formula, space group, case, functional, remark, me* [m₀], lab value
nitratine (nitrate of soda), R-3c, +1% axial strain in the [11-20] direction, r2SCAN, -, 2.52, -
monoclinic HfZr2SiO8, Cm, at the lattice parameters of HfZr2TiO8, r2SCAN, doubtful, 2.47, -
monoclinic hafnium zirconate, P21/c, [001]–[010] shear strain: +1.12%, PBE, doubtful, 0.78, -
beta-trisilicon tetranitride, -, -2% isotropic strain within the (0001) plane, GFN1-xTB (tight binding), -, 1.42, "Si3N4 (amorphous): electron mass 0.5 m_e (film, approximate value)"
monoclinic indium pyrosilicate, C2/m, -, PBE, -, 0.34, -
InAlN2, Pmn21, -, RPBE+D3, -, 0.18, -
rhombohedral Cd2Zn3S3Se2, R3m, -, LDA, -, 0.11, -
rhombohedral SnGe4STe4, R3m, -, MS2, -, 0.28, -
monoclinic Mo2SSeTe2, Cm, -, rVV10, "doubtful: the k-points may have missed a band edge, or a crossing of bands", 0.72, -
wurtzite magnesia, P63mc, -, TPSS, -, 0.35, -
monoclinic HfSi7C8, Pm, -, PBE, -, 0.44, -
tetragonal Ba8Sb4OH2, I4/mmm, +1.2% isotropic strain within the (001) plane, PBEsol, -, 0.17, -
SnZnS2, -, two-dimensional (2D) nanosheet, r2SCAN, -, 0.55, -
rhombohedral Mg2TiSiO6, R3, -, mBJ, doubtful, 3.66, -
Li2CdTa2O7, I4/mmm, -, PBEsol, -, 0.63, -
orthorhombic Mg3ZnS3Se, Pmm2, -3% isotropic strain within the (001) plane, PBE, -, 0.23, -